Calculated properties

When SrCa2V2O8 (C2/m) is calculated with PBEsol+U (remark: doubtful: it includes the strain energy of another functional's geometry), the mixing enthalpy with respect to C2/m Ca$_3$V$_2$O$_8$ and C2/m Sr$_3$V$_2$O$_8$ is -0.433 meV per atom.